Simulation summary

With r2SCAN+rVV10, we obtain for Y2InAl [Amm2] (on the lattice of Y2InSn) an average DOS within approximately ±0.2 eV of the Fermi level of 0.818 states/eV per atom.
Calculations on Sr2AuO2Cl [R-3m] with DFT (r2SCAN) yield a formation enthalpy of -2.34 eV per atom.
Calculations on GdCuOSe [P4/nmm] (+0.75% strain applied along the [100] axis) with hybrid DFT (HSE06) yield an average volume per atom of 17.0 Å^3/atom.
With DFT (r2SCAN), we obtain for InCu2Bi [Pmmn] a lowest ω_opt(Γ) (< 0 if imaginary) of 37.50 cm^-1.
Calculations on Pd9InSb2 [P-3m1] with DFT (r2SCAN) yield an average volume per atom of 16.1 Å^3/atom.
With DFT (PBEsol), we obtain for Mg2BeZn3Te6 [P3m1] a c13 of 28.19 GPa, a c33 of 88.34 GPa, a c44 of 15.21 GPa, a ν (Hill average) of 0.316, a v_L (polycrystal) of 3.795 km s⁻¹ and a transverse wave speed c_T in a polycrystalline solid of 1.967 km s⁻¹.
Calculations on Sn3Se4 [Pbam] with mTASK yield an average DOS within approximately ±0.4 eV of the Fermi level of 0.064 states/eV per atom.
With MACE-MPA-0 (machine-learned potential), we obtain for Li2CdGeSe2S2 [P1] an incompressibility of 31 GPa.
With BEEF-vdW, we obtain for SrAuIn2Ge [I4mm] a formation enthalpy of -0.42 eV per atom.
With DFT (PBEsol), we obtain for TiNiSi2 [P4/nmm] an average volume per atom of 13.0 Å^3/atom.
With hybrid DFT (HSE06), we obtain for Ti3Zn2Ga [P4/mmm] (ε_biax = +0.75% in the (001) plane) a calculated E_g of 0.00 eV.
Calculations on MgZn5GeO8 [Immm] with DFT (PBEsol) yield an incompressibility of 161 GPa.
With DFT (LDA), we obtain for IrAu3 [I4/mmm] an average DOS within approximately ±0.2 eV of the Fermi level of 1.110 states/eV per atom and an average Fermi velocity of 2.565 10⁵ m/s.
Calculations on BaAu3Ga [I4mm] with SevenNet-l3i5 (machine-learned potential) yield a formation enthalpy of -0.56 eV per atom.
With MS-B86bl, we obtain for potassium hexafluoroantimonate(V) [R-3] a hole effective mass (harmonic mean over directions) of 4.948 m₀.
With r2SCAN+rVV10+SOC, we obtain for FeC2N2S2 [C2/m] (-1.5% uniaxial strain along [100]) (remark: not the ground state) a net magnetic moment μ of 0.57 Bohr magnetons per atom.
Calculations on ScPtGa [P63/mmc] with DFT (PBEsol) yield a c33 of 155.1 GPa, a c44 of 41.99 GPa, a ν (Hill average) of 0.324, a v_L (polycrystal) of 4.521 km s⁻¹, a transverse wave speed c_T in a polycrystalline solid of 2.308 km s⁻¹ and a Debye temperature from elastic constants of 301.6 K.
Calculations on Sr4Bi2O [I4mm] with DFT (r2SCAN) yield a static relative permittivity of 20.0.
Calculations on Mn2FeSi [F-43m] (on the lattice of Mn2FeGe) with PET-OMat-S (machine-learned potential) yield a lowest ω_opt(Γ) (< 0 if imaginary) of 224.5 cm^-1.
With DFT (LDA), we obtain for CdHgZn4S4Se2 [Cm] (remark: doubtful: it includes the strain energy of another functional's geometry) a formation enthalpy of -0.67 eV per atom.
Calculations on ZrPt2SSe5 [P3m1] with HSE06+D3(BJ) yield an incompressibility of 60 GPa.
Calculations on Tl2Ga3P3S3 [Pm] (with the lattice vectors of Tl2In3P3S3) with hybrid DFT (HSE06) yield a lowest ω_opt(Γ) (< 0 if imaginary) of 33.10 cm^-1.
Calculations on Ca2IrGaN [P4/mmm] with vdW-DF3-opt1 yield a formation enthalpy of -0.70 eV per atom.
With PET-OMat-S (machine-learned potential), we obtain for Sc2SnS4 [C2/m] a formation enthalpy of -1.47 eV per atom.